DFT results

DFT (r2SCAN) run on Ta2NbN3S3 (Pmmn) finished: larger of the average electron and hole effective masses = 0.59 m_e
r²SCAN+rVV10 run on Mg3Sb2 (P-3m1) finished: larger of the average electron and hole effective masses = 0.28 m_e
r²SCAN+rVV10 run on Li₂HfO₃ (No. 12) finished: larger of the average electron and hole effective masses = 2.08 m_e, heavier-to-lighter carrier mean effective mass ratio = 2.17
r²SCAN+rVV10 run on InGa₂AsP₂ (No. 5) finished: larger of the average electron and hole effective masses = 0.43 m_e
r²SCAN+rVV10 run on HfOS (No. 129) finished: larger of the average electron and hole effective masses = 0.65 m_e
DFT (r2SCAN) run on InS (Pnnm) finished: larger of the average electron and hole effective masses = 0.62 m_e
DFT (r2SCAN) run on Na₃SbS₃ (No. 160) finished: larger of the average electron and hole effective masses = 3.23 m_e, heavier-to-lighter carrier mean effective mass ratio = 4.81
DFT (r2SCAN) run on Li₂PbGeS₄ (No. 121) finished: larger of the average electron and hole effective masses = 0.63 m_e